{"compound": "amorphous In-Zn-O with In:Zn = 5:1", "system": "O atom (neighbours In at 2.04 Å (which has 3 O), In at 2.07 Å (6 O), In at 2.17 Å (6 O); 4.67 Å from the defect) at an O vacancy holding one H (charge 0; as H on metal; the missing O was bonded to 4 In; nearest metals In at 1.8 Å, In at 2.4 Å, In at 2.7 Å, In at 2.7 Å and Zn at 3.4 Å)", "method": "LAK on r2SCAN geometries", "remark": "a learned potential made the glass; it may ionize in a larger cell; this form is never the stable one in HSE06", "site-projected s spin magnetisation (PAW sphere) [electrons]": 0.004, "atomic p spin population (PAW sphere) [electrons]": 0.061}
{"compound": "surface reaction SiH3CH3* → SiH2CH3* + H* over PtSi(011), Si-terminated, axes b < a < c, with a preadsorbed F density of 5.1 per nm²", "system": "surface cell area 1.58 nm²", "method": "harmonic transition-state theory on optB88-vdW//rev-vdW-DF2", "remark": "the same calculation in rev-vdW-DF2 missed its lab check on clean surfaces' barriers", "lg(k_rev/s⁻¹) at 300 °C, site-normalised, unit coverages": 10.0}
{"compound": "3-atom W cluster on bare Si0.5Ge0.5(100)-p(2×2) with buckled dimers", "system": "energetically lowest form found, including reactive binding to the surface", "method": "rev-vdW-DF2", "remark": "the same calculation in r2SCAN+rVV10 missed its lab check; may include a change of the surface itself; an atom lies within the surface; it reacts with the surface, and a lower structure may well be missing", "energy gain per atom on clustering of isolated adatoms (positive if clustering is favourable) [eV]": 1.40, "E_form per atom (vs. bulk metal) [eV]": 1.48, "cohesive energy per atom of the adsorbed cluster, including its bonding to the surface, vs. free atoms (positive = bound) [eV]": 7.25}
{"compound": "(110) surface of molybdenum, initially bare, with 21.5 hydrogen atoms added per square nanometer", "system": "recoil ejection of Mo from the surface, one trajectory following a 10.13 eV push of Mo directly away from the surface along its normal, 10 Mo-Mo and 4 Mo-H bonds holding it, 1.17 Å beneath the uppermost atom, 0.84 nm² cell at 0 K", "method": "r2SCAN molecular dynamics", "strongest attractive force pulling the molybdenum atom back towards the surface [eV/Å]": 3.72, "vertical rise Δz of Mo at maximum force [Å]": 2.95, "polar angle of the outgoing velocity as the Mo comes free [°]": 1, "lateral kinetic energy of the Mo atom as it clears the surface [eV]": 0.00, "E_kin of the slab at the instant the ejected Mo clears the surface [eV]": 0.56, "max. displacement in the slab as the Mo gets clear [Å]": 1.50}